At the r²SCAN level, Ni at the Ru/TiN coincidence phase boundary, (0001) plane of Ru against the N-terminated (111) plane of TiN (Γ = 1/1.01 atoms/nm², 16:13 interface supercell, twisted by 13.9°, TiN lattice strained 0.3% and 0.3%) (remark: not checked against measurements; an idealized interface, with no sites tried inside the TiN) shows an E$_{seg}$^FS, solute from a bulk substitutional site in Ru to the TiN fracture surface (negative = binding) of -0.52 eV. At the r2SCAN+rVV10 level, S solute at the Ru(0001)∥BLG coincidence-lattice interface (1 solute per 0.82 nm², 13:16 surface-cell coincidence, twist 13.9°, graphene strain -1% and -1%) (remark: not checked against measurements; an idealized interface, with no sites tried inside the graphene) shows a ΔE$_{seg}$ (free surface) for a solute moving from a bulk Ru substitutional site onto the Ru fracture surface, negative if bound of -4.80 eV.